Computed values

compound	space group	case	method	RPA-corrected nickel vacancy formation energy [eV]
MgNiO2	P4/mmm	neutral Ni vacancy	r2SCAN+U with the RPA's correction	3.27